porous organosilica glass (SiCOH) with Me/Si = 2/3 (simulation cell: Si27C18O45H54), reaction Si-CH3 + NH3 → Si-NH2 + CH4 of one molecule with one Si-CH3 bond, representative scissile bond of 1.84 Å, attacked Si center bearing 3 O and 1 C, departing C bearing 3 H and 1 Si, angled 109°, 111° and 112° from that bond | PBE0-D3(BJ) on r²SCAN+rVV10 geometries (remark: not checked against measurements; the glass is a bond-switching model) | reactant complex energy with respect to the isolated molecule and the empty glass -0.38 eV
hydrogenated amorphous silicon carbonitride (SiCN:H) with 39% H (modelled as Si36N22C28H54), reaction Si-H + HBr → Si-Br + H2 of one molecule with one Si-H bond, at one 1.47 Å bond picked as typical, with the attacked Si bonded to 1 H and 3 N, and the leaving H to 1 Si | r²SCAN on r²SCAN+rVV10 geometries (remark: not checked against measurements; the glass is a bond-switching model) | reactant complex energy with respect to the isolated molecule and the empty glass -0.26 eV